LaZn4Pd (F-43m) / TM / formation enthalpy -0.31 eV atom⁻¹
Hf2CAl (R3m, no. 160) / GGA-PBEsol / formation enthalpy -0.70 eV atom⁻¹
ZrVCr4 (F-43m, no. 216) / r²SCAN+rVV10 / formation enthalpy 0.22 eV atom⁻¹
MgNiP (I4/mmm, no. 139) / r²SCAN+rVV10 / formation enthalpy -0.62 eV atom⁻¹